We ran r2SCAN+rVV10 on Rb2NaSbSeS3 [Cm] and found that its shear modulus is 9 GPa and its Young's modulus E is 24 GPa.

We ran r2SCAN+U on Ag<sub>3</sub>Cu<sub>8</sub>AuO<sub>6</sub> [C2/m] and found that its shear modulus is 8 GPa and its Young's modulus E is 24 GPa.

We ran r2SCAN meta-GGA on ThZrNi<sub>2</sub>InBi [Fdd2] and found that its shear modulus is 56 GPa and its Young's modulus E is 142 GPa.

We ran DFT (PBEsol) on Mg4Pd5Sn4 [P-43m] and found that its shear modulus is 33 GPa and its Young's modulus E is 90 GPa.

We ran r2SCAN+U on delafossite YCuO2 [R-3m] and found that its shear modulus is 36 GPa and its Young's modulus E is 100 GPa.

We ran r2SCAN+rVV10 on ordered Zr<sub>0.5</sub>Ti<sub>0.5</sub>Te<sub>2</sub> [P2/m] and found that its shear modulus is 20 GPa and its Young's modulus E is 49 GPa.

We ran r2SCAN+U on Bi<sub>2</sub>NiO<sub>4</sub> [P4/ncc] and found that its shear modulus is 35 GPa and its Young's modulus E is 90 GPa.

When Mg3In2GaAs3Se3 [Pm] is calculated with r2SCAN meta-GGA, the shear modulus is 24 GPa and the Young's modulus E is 62 GPa.

We ran r2SCAN meta-GGA on CuAsS2 [Pnma] and found that its shear modulus is 27 GPa and its Young's modulus E is 66 GPa.

We ran r2SCAN+rVV10 on NiRhIn2 [Fm-3m, No. 225] and found that its shear modulus is 31 GPa and its Young's modulus E is 87 GPa.

When CuHgZnInTe4 [I-4] is calculated with r2SCAN meta-GGA, the shear modulus is 20 GPa and the Young's modulus E is 53 GPa.

When AgGe<sub>2</sub>P<sub>3</sub> [Cmc2<sub>1</sub>] is calculated with r2SCAN meta-GGA, the shear modulus is 30 GPa and the Young's modulus E is 78 GPa.